DFT results

Task: estimate the r²SCAN result for the (010) facet of Cu3POSe3 (space group Cm, #8) (terminated by CuPOSe over Cu, from the bulk band edges).
Answer: CBM depth below vacuum 4.72 eV

Task: estimate the HSE06 result for the (210) facet of Y3NbO7 (space group P-1, #2) (terminated by 2 O over O, O, 2 O and O, from the bulk band edges).
Answer: CBM depth below vacuum 2.79 eV

Q: What does r²SCAN give for the (1-10) facet of Ag3SbF12 (space group P-1, #2) (terminated by F over F and F, from the bulk band edges)?
A: The CBM depth below vacuum is 7.95 eV.

Task: estimate the r2SCAN+rVV10 result for the (001) surface of Sr2SnGeTe4 (space group P2/m) (ending in half a plane of SnGe over 2 Te, from the bulk band edges).
Answer: CBM depth below vacuum 3.32 eV

Q: What does HSE06 give for the (0001) surface of TlBe2(BO3)F2 (space group R32) (ending in half a plane of Tl over F, from the bulk band edges)?
A: The CBM depth below vacuum is 0.99 eV.

Q: What does r²SCAN give for the (211) surface of CeRu4P12 (space group Im-3) (ending in P over CeRu2, from the bulk band edges)?
A: The CBM depth below vacuum is 3.94 eV.

Task: estimate the HSE06 result for the (210) facet of NaCl-type TbN (terminated by TbN over TbN, from the bulk band edges) (remark: 4f levels left out).
Answer: CBM depth below vacuum 2.85 eV

Q: What does r²SCAN give for the (100) facet of beta-cristobalite SiO2 (space group Fd-3m, #227) (terminated by a half layer of O over Si, from the bulk band edges)?
A: The CBM depth below vacuum is 1.36 eV.
When SiO2 (amorphous) is measured, the electron affinity is 0.9 eV (300 K, approximate).

Task: estimate the HSE06 result for the (10-14) facet of CrWF6 (space group R-3, #148) (terminated by F over F and CrWF2, from the bulk band edges).
Answer: CBM depth below vacuum 3.72 eV

Q: What does r2SCAN+rVV10 give for the (110) facet of Ag2In2SeS3 (space group C2, #5) (terminated by S over In, from the bulk band edges)?
A: The CBM depth below vacuum is 5.30 eV.

Task: estimate the r2SCAN+rVV10 result for the (102) facet of Mg2CdZnSe4 (space group I-42m, #121) (terminated by Mg2CdZnSe4 over Mg2CdZnSe4, from the bulk band edges).
Answer: CBM depth below vacuum 4.07 eV

Q: What does HSE06 give for the (110) facet of Pb2MgWO6 (space group Fm-3m, #225) (terminated by 2 O over Pb2MgWO2, from the bulk band edges)?
A: The CBM depth below vacuum is 3.54 eV.